According to HSE06, a neutral interstitial H atom in HfTiGe$_2$O$_8$ (space group P2) (24-atom host supercell, chemical potentials taken from the elemental phases) (remark: doubtful: it includes the strain energy of another functional's geometry) has a formation enthalpy of 1.39 eV.

At the HSE06 level, a neutral C vacancy defect (site 2 of 3) in HfZr$_5$C$_5$ (space group P$\bar{1}$) (33-atom host supercell, chemical potentials taken from the elemental phases) (remark: doubtful: it includes the strain energy of another functional's geometry) shows a formation enthalpy of 1.25 eV.

According to PBEsol, a neutral Ge vacancy defect in a sheet of PdGeSe$_4$ (36-atom host supercell, chemical potentials taken from the elemental phases) has a formation enthalpy of 3.16 eV.

According to PET-OMat-S (machine-learned potential), neutral Rh on the Nb site in NbRhCo$_4$ (space group F$\bar{4}$3m) (24-atom host supercell, chemical potentials taken from the elemental phases) has a formation enthalpy of 1.22 eV.

According to SevenNet-0 (machine-learned potential), a neutral native O interstitial in Ti$_6$NO$_2$ (space group P$\bar{3}$1m) (27-atom host supercell, chemical potentials taken from the elemental phases) has a formation enthalpy of -4.70 eV.

At the r2SCAN level, a neutral interstitial H atom in SrBiBS$_4$ (space group P$\bar{1}$) (28-atom host supercell, chemical potentials taken from the elemental phases) shows a formation enthalpy of 1.54 eV.

At the SG4 level, a neutral Zn vacancy defect (site 2 of 3) in La$_2$CuZn$_4$Al$_3$ (space group P$\bar{4}$m2) (30-atom host supercell, chemical potentials taken from the elemental phases) (remark: doubtful: it includes the strain energy of another functional's geometry) shows a formation enthalpy of 1.42 eV.

At the r2SCAN+rVV10 level, a neutral Ge vacancy defect (site 1 of 3) in Fe$_{11}$Ge$_5$ (space group Pm$\bar{3}$m) (in the germanium-rich limit, using a cell of 32 atoms) (remark: doubtful: it includes the strain energy of another functional's geometry) shows a formation enthalpy of -0.47 eV.